At the r²SCAN+rVV10 level, a free-standing Hf0.5Zr0.5O2 slab (parent phase: monoclinic P21/c, orientation: (-101), cation layers: 8) (35 Å² in-plane cell with alternate Hf and Zr layers, 1 O replaced by 1 × 2 F at each of the two surfaces) (remark: not checked against measurements) shows a mean cation Bader charge QB in cation layer 1 from the surface, averaged over the upper and lower faces of 2.68 e, a mean cation Bader charge QB in cation layer 2 from the surface, averaged over the upper and lower faces of 2.67 e, a mean cation Bader charge QB in cation layer 3 from the surface, averaged over the upper and lower faces of 2.66 e and a mean cation Bader charge QB in cation layer 4 from the surface, averaged over the upper and lower faces of 2.66 e.
At the r²SCAN+rVV10 level, an unsupported (101) nanosheet comprising 5 cationic layers of t-ZrO2 (P42/nmc) (clean surfaces, biaxial strain ε = +3%, indices of the 3.6 × 3.6 × 5.2 Å bulk cell) (remark: not checked against measurements; it may have no barrier to the lower form; only metastable) shows a mean cation Bader charge QB in cation layer 1 from the surface, averaged over the upper and lower faces of 2.65 e, a mean cation Bader charge QB in cation layer 2 from the surface, averaged over the upper and lower faces of 2.68 e and a mean cation Bader charge QB in cation layer 3 from the surface, averaged over the upper and lower faces of 2.68 e.
At the r²SCAN+rVV10 level, a free-standing HfO2 slab (parent phase: monoclinic P21/c, orientation: (111), cation layers: 5) (adsorbate density 5 H2O/49 Å² on each face) (remark: not checked against measurements) shows a mean cation Bader charge QB in cation layer 1 from the surface, averaged over the upper and lower faces of 2.66 e, a mean cation Bader charge QB in cation layer 2 from the surface, averaged over the upper and lower faces of 2.65 e and a mean cation Bader charge QB in cation layer 3 from the surface, averaged over the upper and lower faces of 2.65 e.